An In atom (bonded to 6 O; 3.76 Å from the defect) at interstitial H (charge -1; as a hydroxyl; nearest metals In at 2.6 Å, Zn at 2.6 Å, Ga at 2.7 Å, Ga at 2.8 Å and In at 3.0 Å) in InGaZnO4 in the amorphous phase was studied in HSE06 on r2SCAN geometries (remark: such values missed their lab check, which had only other elements; a learned potential made the glass; metals trap two of the electrons, and in HSE06 such forms are almost never as stable as charge +1; includes a lasting rearrangement of the glass; the sign means little, as η is near 1), where its indium-115 quadrupolar coupling C_Q equals -142 MHz.

Within r2SCAN on r2SCAN+rVV10 geometries, intact adsorbed HfCp(NMe2)3 on amorphous SiO2 with 4.1 OH groups/nm² (adsorbed at a surface density of 0.69 × 10¹⁴ per cm²) (remark: one small patch, and a learned potential made the glass; the surface is metastable, as it has a lower form; at best metastable, as a reacted form is lower) is found to have a ΔE_vac relative to the adsorbate-free surface of -0.83 eV.